Simulation summary

Task: estimate the MACE-MPA-0+D3(BJ) (machine-learned potential) result for the lithium bismuth oxide LiBiO2 (space group P4mm) (remark: without LO-TO splitting).
Answer: maximum zone-center phonon frequency (no LO-TO splitting) 492 cm-1

Q: What does PET-OMat-S (machine-learned potential) give for Co2CuAl2 intermetallic (space group R3m)?
A: The elastic tensor component C44 is 62.97 GPa, the VRH Poisson's ratio is 0.309, the longitudinal wave velocity of the polycrystalline aggregate is 5.761 km/s, the transverse sound velocity vt of the polycrystalline aggregate is 3.028 km/s and the ΘD (elastic) is 430.7 K.

Task: estimate the HSE06@PBE result for Cd2Cl3P3Zr2 (space group C2/m).
Answer: calculated smallest direct gap 1.629 eV

Q: What does DFT (PBE) give for ordered Si0.5Sn0.5 (space group Pm-3m)?
A: The ⟨vF⟩ is 13.19 10⁵ m/s and the energy relative to the Cm phase is 354.6 meV/atom.